{"compound": "Ca2MnV2O8", "space_group": "C2/m", "method": "r²SCAN+rVV10", "remark": "doubtful: it includes the strain energy of another functional's geometry", "energy of mixing from Ca2V3O8 and Ca2Mn3O8 in the C2/m structure [meV/atom]": -8.104}
{"compound": "BiSn₃Cu₄", "space_group": "Pmm2", "system": "point defect Pb_Bi, substituted fraction x = 1/4", "method": "HSEsol", "density of states within about 0.4 eV of the Fermi level [states/eV per atom]": 0.296}
{"compound": "NiPd₃", "space_group": "P6₃/mmc", "method": "SCAN+rVV10", "largest spin moment on one atom [μB]": 1.100}
{"compound": "AgSb₂Te₄", "space_group": "R3̄m", "system": "two-dimensional structure, 1 layer thick", "method": "r2SCAN", "density of states within about 0.2 eV of the Fermi level [states/eV per atom]": 0.418}
{"compound": "InCoIrSc", "space_group": "F4̄3m", "method": "HSE06", "density of states within about 0.4 eV of the Fermi level [states/eV per atom]": 0.225}
{"compound": "Al₅TaTi₄", "space_group": "P4/mmm", "system": "(110)-oriented surface, 5.9 Å thick film", "method": "r2SCAN", "mean distance to the nearest neighbour [Å]": 2.790, "distance between the film's outermost nuclei [Å]": 4.065, "shortest distance between two atoms [Å]": 2.773}
{"compound": "CuNiRuTa", "space_group": "Pmmm", "system": "point defect Ti_Ta, substituted fraction x = 1/8", "method": "HSE06", "remark": "doubtful: it includes the strain energy of another functional's geometry", "substitution energy [eV]": -0.6}
{"compound": "InZr₂Hf", "space_group": "P4/mmm", "method": "r2SCAN", "volume [Å³/atom]": 22}